Calculated properties

Crystal	Case	Functional	Remark	Stable charge state at the a-In2O3 VBM [e]	q at EF = E_CBM of amorphous In2O3 [e]
an O vacancy with 2 N in place of 2 O beside it near the interface of amorphous HfO2 on amorphous In2O3	0.0 Å into the amorphous HfO2 from interface 1	HISS	one site in one model; shallow levels aren't counted; the defect moves or rebonds away from this site; includes a wider rearrangement of the stack	4	3